DFT results

r2SCAN+U predicts that LiMgFeF6 (space group P312, trigonal) has a density ρ of 3.58 g cm⁻³.